First-principles data

Calculations on ZrTiSi4 (C2/m) (-0.8% biaxial strain in the (100) plane) with DFT-PBEsol yield an electronic density of states near the Fermi level (within about 0.4 eV) of 0.264 states/eV per atom, an E_strain of 2.055 meV atom⁻¹ and a mean in-plane stress σ_∥ (positive = tensile) of -2.675 GPa.